Task: estimate the HSEsol result for a (110)-oriented Pt₂FeW surface (P4/mmm) (d_slab = 3.8 Å) (remark: doubtful: the run may have ended in a false, metastable or unconverged electronic or spin state).
Answer: net moment 0.97 μB per atom

Q: What does PBEsol give for a neutral vacancy on the nitrogen sublattice (VN) (site 4 of 5) in Cr₃Ti₃CN₅ (P3m1) (calculated in a cell of 48 atoms) (remark: not the ground state; doubtful)?
A: The density of states within about 0.4 eV of the Fermi level is 0.580 states/eV per atom, the spin polarisation near the Fermi level is 11.44 %, the net spin moment of the cell is 10.64 μB and the largest spin moment on one atom is 2.054 μB.

Q: What does SCAN+rVV10 give for chromium incorporated on the manganese sublattice (CrMn) in GaMnGe (P4/nmm) (1/8 substitution) (remark: doubtful: it includes the strain energy of another functional's geometry)?
A: The substitution energy is -0.08 eV.

Q: What does PBEsol give for Al substituting for Ga in GaB4P5 (R3m) (1 in 4)?
A: The substitution energy is -0.25 eV.